Formula	System	Method	Remark	Result
MoO$_{2}$(acac)(a) → MoO$_{2}$(a) + acac(a) on molybdenum(110)	acac: acetylacetonate	harmonic transition-state theory on rev-vdW-DF2	this method missed its lab check on barriers; the barrier may be too low, as DFT didn't follow the whole path; an earlier saddle may be higher	decadic logarithm of the forward rate coefficient in s⁻¹ at 200 °C 5.1; decadic logarithm of the forward rate coefficient in s⁻¹ at 300 °C 6.7; decadic logarithm of the forward rate coefficient in s⁻¹ at 400 °C 7.8; log10 of the reverse reaction rate per site in s⁻¹ at unit coverages and 300 °C 3.0
reaction CoCp2* + O* → Co(cyclo[CCHCHCHCH])(Cp)* + OH* on Co(0001)	-	harmonic transition-state theory on optB88-vdW//rev-vdW-DF2	the same calculation in rev-vdW-DF2 missed its lab check on barriers	log10 of the forward rate coefficient in s⁻¹ per surface site at 200 °C, for unit coverages of the reactants 4.1; log10 of the forward rate coefficient in s⁻¹ per surface site at 300 °C, for unit coverages of the reactants 5.6; log10 of the forward rate coefficient in s⁻¹ per surface site at 400 °C, for unit coverages of the reactants 6.6; log10 of the reverse reaction rate per site in s⁻¹ at unit coverages and 300 °C -4.7
the reaction cyclo[C(CH2CH3)(SiI)CHCHCHCH]* → cyclo[C(CH2CH3)(Si)CHCHCHCH]* + I* on Si-terminated NiSi2(111)	-	harmonic transition-state theory on RPBE//rev-vdW-DF2	-	decadic logarithm of the forward rate coefficient in s⁻¹ at 200 °C 10.8; decadic logarithm of the forward rate coefficient in s⁻¹ at 300 °C 11.1; decadic logarithm of the forward rate coefficient in s⁻¹ at 400 °C 11.3; log10 of the reverse reaction rate per site in s⁻¹ at unit coverages and 300 °C 10.4
surface decomposition of CH$_{2}$N* to HCN* + H* on the Si termination of TaSi$_{2}$(10$\bar{1}$2)	-	harmonic transition-state theory on r2SCAN+rVV10//rev-vdW-DF2	the same calculation in rev-vdW-DF2 missed its lab check on barriers; the surface itself rearranges	decadic logarithm of the forward rate coefficient in s⁻¹ at 200 °C -2.0; decadic logarithm of the forward rate coefficient in s⁻¹ at 300 °C 0.7; decadic logarithm of the forward rate coefficient in s⁻¹ at 400 °C 2.6; log10 of the reverse reaction rate per site in s⁻¹ at unit coverages and 300 °C 1.8
elementary step RuF4* + * → RuF3* + F* on Ru(0001)	-	harmonic transition-state theory on optB88-vdW//rev-vdW-DF2	the same calculation in rev-vdW-DF2 missed its lab check on barriers	decadic logarithm of the forward rate coefficient in s⁻¹ at 200 °C 10.0; decadic logarithm of the forward rate coefficient in s⁻¹ at 300 °C 10.5; decadic logarithm of the forward rate coefficient in s⁻¹ at 400 °C 10.8; log10 of the reverse reaction rate per site in s⁻¹ at unit coverages and 300 °C 6.6
Ta(CH$_{3}$)(a) → Ta(a) + CH$_{3}$(a) on the Al$_{3}$Ta(110) surface terminated by Al	-	harmonic transition-state theory on RPBE//rev-vdW-DF2	-	decadic logarithm of the forward rate coefficient in s⁻¹ at 200 °C 2.2; decadic logarithm of the forward rate coefficient in s⁻¹ at 300 °C 4.0; decadic logarithm of the forward rate coefficient in s⁻¹ at 400 °C 5.2; log10 of the reverse reaction rate per site in s⁻¹ at unit coverages and 300 °C 7.5
the reaction CH3F* → CH3* + F* on Ir(111)	-	harmonic transition-state theory on r2SCAN+rVV10//rev-vdW-DF2	the same calculation in rev-vdW-DF2 missed its lab check on barriers; only an estimate, as no saddle converged	decadic logarithm of the forward rate coefficient in s⁻¹ at 200 °C 3.1; decadic logarithm of the forward rate coefficient in s⁻¹ at 300 °C 4.5; decadic logarithm of the forward rate coefficient in s⁻¹ at 400 °C 5.5; log10 of the reverse reaction rate per site in s⁻¹ at unit coverages and 300 °C 0.4; log10 of the reactive sticking coefficient at 300 °C -7.0
reaction P2* → 2 P* on Ni-terminated δ-Ni2Si(100) (axes b < a < c)	-	harmonic transition-state theory on RPBE//rev-vdW-DF2	the saddle has no imaginary mode on a rigid slab; the barrier may be too low, as DFT didn't follow the whole path	decadic logarithm of the forward rate coefficient in s⁻¹ at 200 °C 11.3; decadic logarithm of the forward rate coefficient in s⁻¹ at 300 °C 11.6; decadic logarithm of the forward rate coefficient in s⁻¹ at 400 °C 11.8
COH(a) → CO(a) + H(a) on the (110) face of CsCl-prototype RuSi terminated by both Ru and Si	-	harmonic transition-state theory on r2SCAN+rVV10//rev-vdW-DF2	the same calculation in rev-vdW-DF2 missed its lab check on barriers	decadic logarithm of the forward rate coefficient in s⁻¹ at 200 °C 6.0; decadic logarithm of the forward rate coefficient in s⁻¹ at 300 °C 7.2; decadic logarithm of the forward rate coefficient in s⁻¹ at 400 °C 8.1; log10 of the reverse reaction rate per site in s⁻¹ at unit coverages and 300 °C -6.2
reaction of Al(CH$_{3}$CH(CH$_{2}$)CH$_{3}$)3Cl* with RuCl(CO)$_{3}$* to form Al(CH$_{3}$CH(CH$_{2}$)CH$_{3}$)2Cl* and Ru(CH$_{3}$CH(CH$_{2}$)CH$_{3}$)Cl(CO)$_{3}$* on aluminum-terminated RuAl(100)	-	harmonic transition-state theory on rev-vdW-DF2	this method missed its lab check on barriers; a much lower path may exist	log10 of the forward rate coefficient in s⁻¹ per surface site at 200 °C, for unit coverages of the reactants -8.9; log10 of the forward rate coefficient in s⁻¹ per surface site at 300 °C, for unit coverages of the reactants -5.1; log10 of the forward rate coefficient in s⁻¹ per surface site at 400 °C, for unit coverages of the reactants -2.4; log10 of the reverse reaction rate per site in s⁻¹ at unit coverages and 300 °C -2.0
dissociation step *SiH$_{2}$CH$_{3}$ → *CH$_{3}$ + *SiH$_{2}$ on the (100) facet of CoSi terminated by both Co and Si	-	harmonic transition-state theory on rev-vdW-DF2	this method missed its lab check on barriers	decadic logarithm of the forward rate coefficient in s⁻¹ at 200 °C 3.8; decadic logarithm of the forward rate coefficient in s⁻¹ at 300 °C 5.2; decadic logarithm of the forward rate coefficient in s⁻¹ at 400 °C 6.2; log10 of the reverse reaction rate per site in s⁻¹ at unit coverages and 300 °C 7.7
the reaction Al(C2H5)2Cl* → Al(C2H5)Cl* + C2H5* on Al/Sc-terminated Al3Sc(111)	-	harmonic transition-state theory on optB88-vdW//rev-vdW-DF2	the same calculation in rev-vdW-DF2 missed its lab check on barriers	decadic logarithm of the forward rate coefficient in s⁻¹ at 200 °C 6.3; decadic logarithm of the forward rate coefficient in s⁻¹ at 300 °C 7.3; decadic logarithm of the forward rate coefficient in s⁻¹ at 400 °C 8.1; log10 of the reverse reaction rate per site in s⁻¹ at unit coverages and 300 °C 7.8; log10 of the reactive sticking coefficient at 300 °C 0.0
surface reaction SiFI2(ads) → SiI2(ads) + F(ads) on C49-TiSi2(021) with Si termination (lattice parameters a < c < b)	-	harmonic transition-state theory on rev-vdW-DF2	this method missed its lab check on barriers; the surface itself rearranges; only an estimate, as no saddle converged	decadic logarithm of the forward rate coefficient in s⁻¹ at 200 °C 6.6; decadic logarithm of the forward rate coefficient in s⁻¹ at 300 °C 7.7; decadic logarithm of the forward rate coefficient in s⁻¹ at 400 °C 8.4
loss of a C atom from CNH* to the N/Ti-terminated TiN(100) surface, leaving NH* + C*	-	harmonic transition-state theory on rev-vdW-DF2	this method missed its lab check on barriers	decadic logarithm of the forward rate coefficient in s⁻¹ at 200 °C -2.3; decadic logarithm of the forward rate coefficient in s⁻¹ at 300 °C 0.5; decadic logarithm of the forward rate coefficient in s⁻¹ at 400 °C 2.4; log10 of the reverse reaction rate per site in s⁻¹ at unit coverages and 300 °C 7.9
reaction Al(CH3CH(CH2)CH3)(dmap)* → Al(dmap)* + CH3CH(CH2)CH3* on Al/Ni-terminated NiAl(110)	dmap: 1-dimethylamino-2-propoxide	harmonic transition-state theory on RPBE//rev-vdW-DF2	-	decadic logarithm of the forward rate coefficient in s⁻¹ at 200 °C 0.0; decadic logarithm of the forward rate coefficient in s⁻¹ at 300 °C 2.2; decadic logarithm of the forward rate coefficient in s⁻¹ at 400 °C 3.7; log10 of the reverse reaction rate per site in s⁻¹ at unit coverages and 300 °C 5.8
Br loss from adsorbed MoO$_{2}$(NH)Br$_{2}$ to give MoO$_{2}$(NH)Br* and Br* on β-Mo$_{2}$N(001) with Mo/N termination	-	harmonic transition-state theory on r2SCAN+rVV10//rev-vdW-DF2	the same calculation in rev-vdW-DF2 missed its lab check on barriers	decadic logarithm of the forward rate coefficient in s⁻¹ at 200 °C 12.6; decadic logarithm of the forward rate coefficient in s⁻¹ at 300 °C 12.7; decadic logarithm of the forward rate coefficient in s⁻¹ at 400 °C 12.7
loss of one H atom from adsorbed CHCHCHCHCHC to the Ni(111) surface, leaving CHCHCCHCHC* and H*	-	harmonic transition-state theory on RPBE//rev-vdW-DF2	-	decadic logarithm of the forward rate coefficient in s⁻¹ at 200 °C 7.4; decadic logarithm of the forward rate coefficient in s⁻¹ at 300 °C 8.5; decadic logarithm of the forward rate coefficient in s⁻¹ at 400 °C 9.3; log10 of the reverse reaction rate per site in s⁻¹ at unit coverages and 300 °C 8.3
dissociation of Al(CH$_{3}$CH(CH$_{2}$)CH$_{3}$)2(Me-amd)* into Al(CH$_{3}$CH(CH$_{2}$)CH$_{3}$)(Me-amd)* and CH$_{3}$CH(CH$_{2}$)CH$_{3}$* on Al/Rh-terminated RhAl(110)	Me-amd: N,N'-dimethylacetamidinate	harmonic transition-state theory on r2SCAN+rVV10//rev-vdW-DF2	the same calculation in rev-vdW-DF2 missed its lab check on barriers	decadic logarithm of the forward rate coefficient in s⁻¹ at 200 °C 9.5; decadic logarithm of the forward rate coefficient in s⁻¹ at 300 °C 10.3; decadic logarithm of the forward rate coefficient in s⁻¹ at 400 °C 10.8; log10 of the reverse reaction rate per site in s⁻¹ at unit coverages and 300 °C 5.2; log10 of the reactive sticking coefficient at 300 °C 0.0
TaN(10$\bar{1}$1) surface reaction Ta(NH)F* → Ta(NH)* + F* (ε phase, N-terminated slab)	-	harmonic transition-state theory on optB88-vdW//rev-vdW-DF2	the same calculation in rev-vdW-DF2 missed its lab check on barriers	decadic logarithm of the forward rate coefficient in s⁻¹ at 200 °C 2.2; decadic logarithm of the forward rate coefficient in s⁻¹ at 300 °C 4.0; decadic logarithm of the forward rate coefficient in s⁻¹ at 400 °C 5.2; log10 of the reverse reaction rate per site in s⁻¹ at unit coverages and 300 °C 6.7
reaction C2* → 2 C* on Si-terminated ZrSi2(021) (axes c < a < b)	-	harmonic transition-state theory on rev-vdW-DF2	this method missed its lab check on barriers; a much lower path may exist	decadic logarithm of the forward rate coefficient in s⁻¹ at 200 °C -9.3; decadic logarithm of the forward rate coefficient in s⁻¹ at 300 °C -5.5; decadic logarithm of the forward rate coefficient in s⁻¹ at 400 °C -2.7; log10 of the reverse reaction rate per site in s⁻¹ at unit coverages and 300 °C -10.4
reaction Co(iPr-dad)2* → Co(CH3CH(CH3)NCHCNCH(CH3)CH3)(iPr-dad)* + H* on Si-terminated CoSi2(111)	iPr-dad: 1,4-diisopropyl-1,4-diazabutadiene	harmonic transition-state theory on optB88-vdW//rev-vdW-DF2	the same calculation in rev-vdW-DF2 missed its lab check on barriers	decadic logarithm of the forward rate coefficient in s⁻¹ at 200 °C 4.6; decadic logarithm of the forward rate coefficient in s⁻¹ at 300 °C 6.1; decadic logarithm of the forward rate coefficient in s⁻¹ at 400 °C 7.1; log10 of the reactive sticking coefficient at 300 °C -0.3
the reaction Cu(Me-amd)* → Cu* + Me-amd* on Cu(111)	Me-amd: N,N'-dimethylacetamidinate	harmonic transition-state theory on r2SCAN+rVV10//rev-vdW-DF2	the same calculation in rev-vdW-DF2 missed its lab check on barriers; the saddle has no imaginary mode on a rigid slab	decadic logarithm of the forward rate coefficient in s⁻¹ at 200 °C 10.7; decadic logarithm of the forward rate coefficient in s⁻¹ at 300 °C 11.0; decadic logarithm of the forward rate coefficient in s⁻¹ at 400 °C 11.3; log10 of the reverse reaction rate per site in s⁻¹ at unit coverages and 300 °C 11.3; log10 of the reactive sticking coefficient at 300 °C 0.0
reaction Ni(cyclo[CCHCHCHCH])(CH2CHCH2)* → Ni(CH2CHCH2)* + cyclo[CCHCHCHCH]* on Ni/Si-terminated NiSi(111)	-	harmonic transition-state theory on RPBE//rev-vdW-DF2	the barrier may be far too high, as the path may not begin at the reactant's lowest pose; DFT didn't follow the whole path	decadic logarithm of the forward rate coefficient in s⁻¹ at 200 °C 6.6; decadic logarithm of the forward rate coefficient in s⁻¹ at 300 °C 7.5; decadic logarithm of the forward rate coefficient in s⁻¹ at 400 °C 8.2; log10 of the reverse reaction rate per site in s⁻¹ at unit coverages and 300 °C 3.9
dissociation step *Co(CH$_{2}$CHCH$_{2}$)(CO)$_{2}$ → *Co(CH$_{2}$CHCH$_{2}$)(CO) + *CO on the (110) facet of CoAl terminated by both Al and Co	-	harmonic transition-state theory on rev-vdW-DF2	this method missed its lab check on barriers; an earlier saddle may be higher	decadic logarithm of the forward rate coefficient in s⁻¹ at 200 °C 9.9; decadic logarithm of the forward rate coefficient in s⁻¹ at 300 °C 10.5; decadic logarithm of the forward rate coefficient in s⁻¹ at 400 °C 10.9; log10 of the reverse reaction rate per site in s⁻¹ at unit coverages and 300 °C 9.0